Computed values

formula	functional	remark	result
BN* on Ru(0001)	optB88-vdW//rev-vdW-DF2	the same calculation in rev-vdW-DF2 missed its lab check	formation energy relative to BH₃(g), NH₃(g) and H₂(g) -1.08 eV
Ti(CH3CH(CH3)O)3 adsorbed on N/Ti-terminated TiN(100)	r2SCAN+rVV10//rev-vdW-DF2	the same calculation in rev-vdW-DF2 missed its lab check	formation energy (reference phases: Ti(s), CH₄(g), H₂O(g), H₂(g)) 1.08 eV